Simulation summary

When gaseous Ga(iPr)2 (name: diisopropylgallium) is calculated with G0W0@ωB97X-D3(BJ)//ωB97X-D3(BJ) (remark: not checked against measurements), the binding energy of the occupied level numbered 19 from the HOMO, degenerate sets counted once is 25.4 eV.
When the •Ge≡Ge3 defect near the Al2O3/Ge(001) interface (0.7 Å into the Ge from interface 1, the upper (001) face of Ge against Al2O3, total charge 0, reaction: Ge-H + H′2 → Ge-H′ + HH′) is calculated with r2SCAN+rVV10 (remark: one path at one site in one model; an end point may not be fully relaxed; more than one step, with one saddle converged; HSE06 and r2SCAN have different tops; not checked against measurements), the energy of the activated complex (ref. charge-neutral passivated site alone and free H2) is 0.85 eV.
We ran HSE06 ΔSCF on r2SCAN+rVV10 geometries on a Cr atom (in C5CrO5; bonded to 5 C, and to O of the surface) of the adsorbed product of the step Cr(CO)6 → Cr(CO)5* + CO on OH-terminated m-HfO2(-111) (terminal OH: 2.3 nm⁻², bridging OH: 2.3 nm⁻²) (coverage 0.76 per nm²) (remark: not checked against measurements; the product may have lower forms; less sure for a transition metal in a compound) and found that its Cr 2p3/2 chemical shift referenced to the chromium atom bonded to 6 C in the free Cr(CO)6 molecule is -1.26 eV.
When substitutional S on the O site near the interface of amorphous HfO2 on monolayer MoS2 (0.9 Å into the amorphous HfO2 from interface 2, at a site bonded to 3 Hf) is calculated with HSE06+D3(BJ) (remark: one site in one model), the net spin moment of the cell at charge +4 is 0.00 Bohr magnetons, the distance from the S atom to its nearest bonded neighbor, O, in the +4 charge state is 1.606 angstrom and the IAO charge of the S atom, charge state +4 is 0.85 e.
When vacancy-assisted gallium migration in Ni2Si [Pnma, orthorhombic] (on Ni's site, paired with a vacancy of Ni, axes b < a < c, rich limits set by the pure elements or spontaneous vacancies, ignoring other compounds) is calculated with DFT (r2SCAN) (remark: this method missed its lab check; diffusion in real samples may be far faster), the diffusion activation energy at the equilibrium vacancy concentration under Ni-rich conditions is 2.16 eV and the diffusion activation energy at the equilibrium vacancy concentration under Si-rich conditions is 1.37 eV.
We ran r2SCAN ΔSCF on r2SCAN+rVV10 geometries on an O atom (bonded to C, and to Al of the surface; O-C 1.33 Å, O-surface Al 1.77 Å; one of 2 alike) of intact adsorbed Mo(CO)6 on clean (10-10)-oriented AlN surface (coverage 1.08 per nm²) (remark: its lab check passed, but had no case like this; a bond of the surface opens) and found that its O 1s core ionization energy (relative to the vacuum level of the surface with no adsorbate, calibrated using one experimental peak) is 535.99 eV.
We ran r2SCAN+rVV10 on a shorted capacitor of wurtzite Ga0.67Sc0.33N (0001) between Hf-ended HfN(111) electrodes (8 cation planes thick, ordered alloy with zigzag chains of the rarer cation, rock-salt HfN strained to fit the film, single domain) (remark: not checked against measurements; an interface reacted; sensitive to the k-mesh) and found that its normal component of the electric field within the film (negative if directed against the polarisation) is -1.6 MV/cm.
We ran r2SCAN on r2SCAN+rVV10 geometries on 2H-stacked MoTe2 (P63/mmc) in which fluorine substitutes for 1% of the tellurium atoms (impurity density 2.6×10²⁰ cm⁻³) (bulk layered crystal, periodic array of neutral dopants, at the undoped r2SCAN+rVV10 lattice, site symmetry m, no spin-orbit coupling) (remark: not checked against measurements; another form is close in energy, and other methods may prefer it) and found that its E_K − E_c in the undoped host is 0.138 eV, its Δ(E_K − E_CBM) of the conduction valley at K on doping is -0.028 eV, its depth of the K hole valley below the top of the valence band in the undoped host is 0.071 eV and its change on doping in the depth of the valence valley at K below the valence band edge is 0.007 eV.
When SiMe3(NHSiMe3) adsorbed on bare Cu(100) (coverage 0.99 per nm², intact) is calculated with rev-vdW-DF2 (remark: the same calculation in r2SCAN+rVV10 missed its lab check), the E_ad (negative values indicate attraction to the surface) is -0.67 eV.
When gaseous AlH3(NH3) (name: amminetrihydridoaluminium) is calculated with binary-encounter-Bethe (BEB) theory on G0W0 levels//ωB97X-D3(BJ) (remark: not checked against measurements), the electron energy at which the ionization cross section peaks is 60 eV.
We ran HSE06-D3//r2SCAN+rVV10 on EtOH adsorbed on bare GaP(110) (coverage 0.80 per nm², intact) (remark: the same calculation in r2SCAN+rVV10 missed its lab check) and found that its E_ad (negative values indicate attraction to the surface) is -1.18 eV.
When an O atom (bonded to 3 In and 1 Zn; 3.58 Å from the defect) at interstitial H (charge -1; as H on metal; nearest metals Zn at 1.9 Å, In at 1.9 Å, Zn at 1.9 Å, Zn at 3.2 Å and Zn at 3.2 Å) in a-InZnO (In:Zn = 1:2) is calculated with DFT (r2SCAN) (remark: not checked against measurements; a learned potential made the glass; usually not the lowest form at this charge; includes a lasting rearrangement of the glass; without the cell's charged background, about 0.2 eV higher per unit of positive charge; with the core hole its sign may differ), the initial-state contribution to the O 1s binding energy shift from the average over O atoms in the defect-free film is 0.30 eV and the defect-induced initial-state shift in the O 1s binding energy of the same atom is -0.01 eV.